{"formula": "β-phase Si3N4 (0001) surface with areal densities of 6.0 OH/nm² and 6.0 NH/nm²", "case": "band of the Si-O stretch of OH bonded to Si (3 modes per cell) at the reacting site after the step O-H* + Hf(NMe2)4 → O-Hf(NMe2)3* + HNMe2, 1.5 nm² surface cell", "xc": "r2SCAN+rVV10", "remark": "the product may have lower forms", "d_avg of the bonds involved in the stretching mode [Å]": 1.636, "Cartesian interatomic force constant along the bond [eV/Å²]": 25.3}
{"formula": "OH-terminated amorphous SiO2 (4.1 OH nm⁻²)", "case": "band of the Si-O stretch of O bonded to Hf and Si (mixed with the bend of OH bonded to Si; 2 modes per cell) at the reacting site before the step O-H* + O-Hf(NEtMe)3* → (O)2Hf(NEtMe)2* + HNEtMe (earlier: Hf(NEtMe)4 binds at O-H and loses NEtMe as HNEtMe), 1.5 nm² surface cell", "xc": "PBEsol", "remark": "one small patch, and a learned potential made the glass", "d_avg of the bonds involved in the stretching mode [Å]": 1.626}
{"formula": "bare Ru(0001) surface", "case": "band of the Ta-Cl stretch of Cl bonded to Ta (one mode per cell) at the reacting site after the step TaCl5 → TaCl4* + Cl*, 1.0 nm² surface cell", "xc": "r2SCAN+rVV10", "remark": "the product may have lower forms", "d_avg of the bonds involved in the stretching mode [Å]": 2.299, "Cartesian interatomic force constant along the bond [eV/Å²]": 12.8}
{"formula": "otherwise H-covered Si(110)", "case": "band of the Si-H stretch of SiH bonded to three Si (4 modes per cell) at the reacting site after the step GeCl4(g) → GeCl3* + Cl* (at two bonded surface atoms (bare Si and bare Si)), 1.3 nm² cell", "xc": "r2SCAN+rVV10", "remark": "the product may have lower forms", "d_avg of the bonds involved in the stretching mode [Å]": 1.488, "Cartesian interatomic force constant along the bond [eV/Å²]": 16.4}
{"formula": "OH-terminated amorphous InGaZnO4 (6.9 OH nm⁻²)", "case": "band of the O-H stretch of OH bonded to two Zn (one mode per cell) at the reacting site before the step O-H* + WF6 → O-WF5* + HF, 1.2 nm² surface cell", "xc": "r2SCAN+rVV10", "remark": "one small patch, and a learned potential made the glass", "d_avg of the bonds involved in the stretching mode [Å]": 0.965, "Cartesian interatomic force constant along the bond [eV/Å²]": 48.8}
{"formula": "hydroxylated α-Al2O3(0001), with 15.3 bridging OH per nm²", "case": "band of the Al-O stretch of OH bonded to two Al (mixed with the bend of OH bonded to two Al; one mode per cell) at the reacting site after the step O-H* + SiPh(OMe)3 → O-SiPh(OMe)2* + MeOH, 1.4 nm² cell", "xc": "r2SCAN+rVV10", "remark": "the product may have lower forms", "d_avg of the bonds involved in the stretching mode [Å]": 1.806, "Cartesian interatomic force constant along the bond [eV/Å²]": 11.5}